DFT results

Crystal & Space group & Case & Functional & Result & expt. \\
\hline
ordered In0.5Ga0.5P0.5Sb0.5(11-20) surface & R3m & 8.6 Å slab & PET-OMat-S (machine-learned potential) & specific surface energy 0.23 J/m² & - \\
4H-Ge(0001) surface & - & film thickness: 20.0 Å, termination: H & HSEsol & ionization potential (IP) 4.59 eV & - \\
PtZrSnSe6 & - & sheet & r2SCAN & calculated largest spacing between adjacent energy levels near the Fermi level 1.061 eV; calculated E_gap (HOMO-LUMO) 1.061 eV & - \\
PtVSi(10-10) surface & P63/mmc & 3.6 Å slab & PBEsol & net spin moment 0.00 Bohr magnetons per atom & - \\
MgZnBr4 & P2/m & sheet, 1 layer & PBE+D3(BJ) & cleavage energy 0.21 J/m² & - \\
ordered ZrSn0.5Si0.5O4 & I-4m2 & - & SevenNet-0 (machine-learned potential) & wavenumber of the lowest-lying optical phonon at the Brillouin zone centre (negative if imaginary) 66.67 cm-1 & - \\
C40 TaSi2 & P6422 & (0001) surface, 6.6 Å film & PBE & DOS within ~0.2 eV of EF 0.815 states/eV per atom & - \\
InSb-I(110) surface & - & 7.0 Å slab & revPBE & electron affinity 4.12 eV & electron affinity 4.59 eV (single crystal, (110) face, photoelectric threshold minus gap) \\